Computed values

Task: estimate the DFT (r2SCAN) result for tetragonal Zr<sub>2</sub>PdCu<sub>3</sub>In<sub>2</sub> (P-4m2).
Answer: calculated bandgap energy 0.0 eV

Task: estimate the DFT (r2SCAN) result for hexagonal Zr<sub>4</sub>AuC<sub>2</sub>S (P-6m2).
Answer: magnetic moment per atom 0.1 μ_B/atom

Task: estimate the DFT (r2SCAN) result for monoclinic Sr<sub>4</sub>IrSn (C2/c).
Answer: Ir 5d orbital occupancy per atom 8.8, barycentre of the filled part of the Ir 5d band referenced to the Fermi energy -1.87 eV, Sn 5s orbital occupancy per atom 1.7, barycentre of the filled part of the Sn 5s band referenced to the Fermi energy -6.88 eV, Sn 5p orbital occupancy per atom 4.2 and barycentre of the filled part of the Sn 5p band referenced to the Fermi energy -1.37 eV

Q: What does r²SCAN+U shifted to the HSE06 gap give for tetragonal Cs<sub>2</sub>RbVOF<sub>5</sub> (I4mm)?
A: The long-wavelength limit of the optical refractive index n<sub>∞</sub> is 1.56, the electronic part of the relative permittivity (ε<sub>el</sub>) is 2.44, the refractive index at 589 nm is 1.58, the long-wavelength Δn is 0.118, the Δn at 589 nm is 0.129 and the V-number is 60.

Task: estimate the r²SCAN+rVV10 result for monoclinic La<sub>4</sub>Bi<sub>2</sub>SbTe (P2/m).
Answer: unscreened intraband plasma energy 3.02 eV, lowest plasmon energy 0.85 eV, spectral width of the transmission window above the plasmon 0.27 eV, percentage of solar radiation absorbed by an opaque slab 63 %, light transmittance τ<sub>v</sub> of a 10 nm layer 39 % and spectral extent of optical hyperbolicity 0.00 eV

Q: What does DFT (r2SCAN) give for orthorhombic AuBi (Cmcm)?
A: The Bi-site V<sub>zz</sub> is -8.22 ×10²¹ V/m², the Bi quadrupolar asymmetry parameter η<sub>Q</sub> is 0.06, the magnitude of the Bi quadrupole coupling constant is 83.9 MHz and the highest NQR transition frequency for Bi is 14.0 MHz.

Task: estimate the DFT (r2SCAN) result for orthorhombic Sr<sub>2</sub>MnCrN<sub>4</sub> (Pmmn).
Answer: electron effective mass 1.50 mₑ

Task: estimate the DFT (r2SCAN) result for CsRu(PO4)2 (R-3).
Answer: magnetic moment per atom 0.0 μ_B/atom

Q: What does DFT (r2SCAN) give for HfTaCAs (P63mc)?
A: The reflectance at a wavelength of 450 nm is 39 %, the reflectance at a wavelength of 550 nm is 48 %, the reflectance at a wavelength of 633 nm is 54 % and the reflectance at a wavelength of 650 nm is 54 %.

Task: estimate the DFT (r2SCAN) result for LaPt2 (P6/mmm).
Answer: interband contribution to ε<sub>2</sub> at 3 eV 21 and interband contribution to ε<sub>2</sub> at 5 eV 8.5

Task: estimate the r²SCAN shifted to the HSE06 gap with spin–orbit coupling result for Rb2BiScTe4 (P2/m).
Answer: long-wavelength limit of the optical refractive index n<sub>∞</sub> 3.07, electronic part of the relative permittivity (ε<sub>el</sub>) 9.44, refractive index at 589 nm 3.94, long-wavelength Δn 0.521, Δn at 589 nm 1.522 and photon energy at which the direct absorption coefficient reaches 1 μm⁻¹ 1.47 eV

Task: estimate the DFT (r2SCAN) result for rhombohedral Ra<sub>2</sub>SrPoO<sub>6</sub> (R-3).
Answer: conduction-band effective mass parallel to the ab plane 0.51 mₑ and electron m* (∥ c) 0.50 mₑ

Task: estimate the r²SCAN+rVV10 result for orthorhombic MgI<sub>2</sub>·8H<sub>2</sub>O (Cmce).
Answer: O 2p orbital occupancy per atom 5.1, centroid of the occupied O 2p PDOS (E<sub>VBM</sub> = 0) -4.68 eV, H 1s orbital occupancy per atom 0.4, centroid of the occupied H 1s PDOS (E<sub>VBM</sub> = 0) -7.56 eV, I 5p orbital occupancy per atom 5.6 and centroid of the occupied I 5p PDOS (E<sub>VBM</sub> = 0) -0.46 eV

Q: What does r²SCAN+rVV10 give for tetragonal La<sub>2</sub>RhAgBi<sub>4</sub> (P-4m2)?
A: The interband contribution to ε<sub>2</sub> at 3 eV is 11 and the interband contribution to ε<sub>2</sub> at 5 eV is 7.4.

Q: What does r²SCAN+rVV10 shifted to the HSE06 gap give for monoclinic KAgZn<sub>2</sub>Cl<sub>6</sub> (C2/c)?
A: The long-wavelength limit of the optical refractive index n<sub>∞</sub> is 1.71, the electronic part of the relative permittivity (ε<sub>el</sub>) is 2.92, the refractive index at 589 nm is 1.74, the long-wavelength Δn is 0.023, the Δn at 589 nm is 0.024 and the V-number is 40.

Task: estimate the DFT (r2SCAN) result for tetragonal Ta<sub>3</sub>Mo<sub>2</sub>Fe (P4/mmm).
Answer: largest spin magnetic moment in an atom-centered sphere 1.83 μ_B